Calculated properties

When rhombohedral ordered GaTe0.5S0.5 (space group R3m) (ε_[1-100] = -3%, uniaxial) is calculated with r2SCAN+D3(BJ), the strain energy E_s is 6.436 meV/atom and the uniaxial stress (+ tensile, − compressive) is -2.617 GPa. When tetragonal CoPt2Ni5 (space group I4/mmm) (ε_[001] = -1.5%, uniaxial) is calculated with EAM (force field), the strain energy E_s is 0.510 meV/atom and the uniaxial stress (+ tensile, − compressive) is -0.897 GPa. We ran r2SCAN meta-GGA on α-Ga2O3 (space group R-3c) (+1.2% biaxial strain in the (10-10) plane) and found that its strain energy E_s is 3.204 meV/atom and its average in-plane stress (tensile positive) is 4.568 GPa. We ran GFN1-xTB (tight binding) on orthorhombic ordered In0.5Ga0.25Al0.25N (space group Amm2) (ε_[100] = +1%, uniaxial) and found that its strain energy E_s is 0.492 meV/atom and its uniaxial stress (+ tensile, − compressive) is 1.081 GPa. When tetragonal Ag6GeSO8 (space group I41/amd) (+1.5% shear, axes [100] and [001]) is calculated with SCAN+rVV10 (remark: doubtful: the cell isn't fully relaxed), the strain energy E_s is 0.206 meV/atom and the shear component of the stress tensor is 0.476 GPa. We ran r2SCAN meta-GGA on tetragonal YSc4Ir5 (space group P4/mmm) (+1.6% isotropic strain within the (001) plane) (remark: doubtful: the k-mesh, or the interpolation on it, may be too coarse) and found that its strain energy E_s is 8.194 meV/atom and its average in-plane stress (tensile positive) is 4.555 GPa. When orthorhombic Ge2Si2C (space group Imm2) (-1.2% isotropic strain within the (100) plane) is calculated with PET-OMat-S (machine-learned potential), the strain energy E_s is 3.271 meV/atom and the average in-plane stress (tensile positive) is -2.465 GPa. When PbSnTeSe (space group Pmm2) (-0.5% uniaxial strain along [100]) is calculated with DFT (PBEsol), the strain energy E_s is 0.130 meV/atom and the uniaxial stress (+ tensile, − compressive) is -0.254 GPa. We ran MACE-MPA-0 (machine-learned potential) on hexagonal TiSiC2 (space group P63mc) (+1.5% [11-20] uniaxial strain, lateral dimensions fixed) and found that its strain energy E_s is 2.237 meV/atom and its uniaxial stress (+ tensile, − compressive) is 4.001 GPa. We ran DFT (PBEsol) on rhombohedral Pb3Sn2SSe4 (space group R3m) (-3% isotropic strain within the (0001) plane) and found that its strain energy E_s is 12.15 meV/atom and its average in-plane stress (tensile positive) is -2.360 GPa. When rhombohedral Ti2Ta5 (space group R-3m) (+2% [11-20] uniaxial strain, lateral dimensions fixed) is calculated with EAM (force field), the strain energy E_s is 5.387 meV/atom and the uniaxial stress (+ tensile, − compressive) is 4.731 GPa. When antifluorite Mg2Ge (space group Fm-3m) (+2% biaxial strain in the (111) plane, other dimensions held) is calculated with optB88-vdW, the strain energy E_s is 6.238 meV/atom and the average in-plane stress (tensile positive) is 2.472 GPa. We ran MACE-MPA-0 (machine-learned potential) on orthorhombic W2Si3C5 (space group Imm2) (ε_[010] = -1.5%, uniaxial) and found that its strain energy E_s is 1.573 meV/atom and its uniaxial stress (+ tensile, − compressive) is -2.945 GPa. When cubic HfFe2Al (space group Fm-3m) (ε_[110] = -1%, uniaxial) is calculated with SevenNet-0 (machine-learned potential), the strain energy E_s is 0.777 meV/atom and the uniaxial stress (+ tensile, − compressive) is -1.776 GPa. We ran r2SCAN meta-GGA on monoclinic Pb6CdSnSe8 (space group P2/m) (ε_[100] = -1.5%, uniaxial) and found that its strain energy E_s is 1.157 meV/atom and its uniaxial stress (+ tensile, − compressive) is -0.831 GPa. When fluorite-type PtSn2 (-0.75% isotropic strain within the (111) plane) is calculated with PET-OMat-S (machine-learned potential), the strain energy E_s is 0.170 meV/atom and the average in-plane stress (tensile positive) is -0.179 GPa.